Task: estimate the transition-state theory on ωB97M-V//r2SCAN+rVV10 result for the reaction [C4H9S]* + HfCl4 → Cl* + [C4H9S]HfCl3 at a full inhibitor layer of butanethiol (bound by BuSH + NH2* → C4H9S* + NH3; 3.8 per nm²), less one molecule per cell, on amine-functionalized monoclinic HfO2(001) bearing 3.8 bridging NH2 and 3.8 bridging OH groups per square nanometer (10 Pa gas pressure, 1.06 nm² cell) (remark: not checked against measurements; in the adsorbed product the ligand only bridges to the surface; no saddle was found; the product can fall back, so it assumes a further step that takes 1 s; the products lie above the transition state; the slab has a lower form; with estimated vibrations).
Answer: log10 of the net rate per site in s⁻¹ at 150 °C, ignoring competing reactions -9.1, log10 of the net rate per site in s⁻¹ at 250 °C, ignoring competing reactions -7.3 and log10 of the net rate per site in s⁻¹ at 350 °C, ignoring competing reactions -4.7

Task: estimate the transition-state theory on r2SCAN+rVV10 result for the reaction [C4H9S]* + Y(MeCp)3 → MeCp* + [C4H9S]Y(MeCp)2 (Y(MeCp)3 = tris(methylcyclopentadienyl)yttrium) at a full inhibitor layer of butanethiol (bound by BuSH → C4H9S* + ½ H2; 5.6 per nm²), less one molecule per cell, on bare TiN(100) slab (10 Pa gas pressure, 1.78 nm² cell) (remark: not checked against measurements; from a constrained structure, not a true saddle; its electronic state is in doubt; the final products' energy is unknown; the reference layer relaxed to a lower form; with estimated vibrations).
Answer: log10 of the net rate per site in s⁻¹ at 150 °C, ignoring competing reactions -46.7, log10 of the net rate per site in s⁻¹ at 250 °C, ignoring competing reactions -38.2 and log10 of the net rate per site in s⁻¹ at 350 °C, ignoring competing reactions -32.5